Compound, Space group, System, Theory, Remark, Result
diindium pentatelluride(II), -, "two-dimensional (2D) nanosheet, 1-layer-thick film", vdW-DF-cx, -, IP 5.1 eV
MgCa2Ba, "P4/mmm, no. 123", -, PET-OMAD-S (machine-learned potential), -, G_VRH 9.86 GPa; VRH-averaged elastic modulus E 24.45 GPa; elastic stiffness c11 27.85 GPa; elastic stiffness c12 5.42 GPa; elastic stiffness c13 12.95 GPa; elastic stiffness c33 22.92 GPa
NiLa3Si3, "Imm2, no. 44", -, SevenNet-l3i5 (machine-learned potential), -, cell volume per atom 24 Å^3/atom
MgHf2Pd9, P4/mmm, "Zn substituting for Pd (site 2 of 4), 1 in 18", HSE06 hybrid DFT, -, substitution energy 0.4 eV
Ga6NiLa2 (110), "Fm-3m, no. 225", d_slab = 12.5 Å, v2-sregTM, -, average DOS within approximately ±0.2 eV of the Fermi level 0.508 states/eV per atom
B2 PdCu, Pm-3m, "Pb substituting for Pd, 1 in 16", DFT (PBEsol), doubtful, average DOS within approximately ±0.4 eV of the Fermi level 0.637 states/eV per atom
Zn4Pd4Ba3 (100), "I-43m, no. 217", d_slab = 7.9 Å, DFT (PBEsol), -, average DOS within approximately ±0.2 eV of the Fermi level 0.488 states/eV per atom
Sn4GeS4Se, "Cm, no. 8", -, HSE06 hybrid DFT, "doubtful: the k-points may have missed a band edge, or a crossing of bands", calculated HOMO-LUMO gap 0.141 eV
BeSb2, C2/c, -, DFT (PBEsol), -, enthalpy of formation 0.1 eV per atom
CuCaSi2, "Cmcm, no. 63", -, SOGGA, -, average DOS within approximately ±0.4 eV of the Fermi level 0.303 states/eV per atom
CuBa2HgO4, "P4/mmm, no. 123", "V_Hg^×, supercell size: 32 atoms, reference: pure elements", PET-MAD-S 1.6 (machine-learned potential), -, E_form 1.7 eV
AuSr2, "I4/mcm, no. 140", "Zn_Au, 1/8 substitution", r2SCAN+SOC, -, average DOS within approximately ±0.4 eV of the Fermi level 0.763 states/eV per atom